{"formula": "(101) face of alpha-cristobalite SiO₂ carrying 4.9 hydroxyls per square nanometre as single silanols", "case": "F atom (bonded to Zr; one of 4 alike) of intact adsorbed ZrF4, coverage 0.61 per nm²", "xc": "r2SCAN+rVV10", "fluorine–zirconium bond length [angstrom]": 1.91, "height relative to the topmost heavy atom of the surface before adsorption [angstrom]": 2.7}